Within r²SCAN+rVV10, the reaction In-O + NH3 → In-NH2 + H-O of one molecule with one In-O bond in amorphous InGaZnO$_4$ network (representative In–O bond of 2.19 Å, attacked In 6-coordinated by O, leaving O bonded to 4 In at 108°, 112° and 139° to the bond, product state) (remark: a learned potential made the glass; other bonds change too; the attacked bond doesn't fully break) is found to have a separation between the In under attack and the departing O of 2.51 Å, a separation between the In under attack and the incoming molecule's N of 2.12 Å, a distance between the N of the molecule and the transferred H of 3.26 Å and an O···H distance (leaving atom to transferred atom) of 0.97 Å.